low-density a-InGaZnO4 (ρ = 5.53 g/cm³), Zn atom (bonded to 4 O at 1.96 to 2.07 Å), non-defective cell, melt-quench realization 5
functional: r²SCAN
remark: such values missed their lab check; a learned potential made the glass
⁶⁷Zn NMR quadrupolar coupling parameter C_Q: 41.1 MHz
electric-field-gradient (EFG) asymmetry η: 0.27

CCHC(CC)CHCHCC* → CCHCCHCHCC* + C2* on Ru(0001)
functional: harmonic transition-state theory on r²SCAN+rVV10//rev-vdW-DF2
remark: the same calculation in rev-vdW-DF2 missed its lab check on barriers
200 °C forward rate constant, log10(k/s⁻¹): -1.4
300 °C forward rate constant, log10(k/s⁻¹): 1.2
400 °C forward rate constant, log10(k/s⁻¹): 3.0
log₁₀(k_−1/s⁻¹), reverse step, per site with θ = 1 for each reacting adsorbate, T = 300 °C: 0.9